Compound, Symmetry, Functional, Hole eff. mass (a direction) [m_0], c-axis hole effective mass [m_0]
CaMnO₃, Cmcm, r2SCAN+U, 1.7, 2.2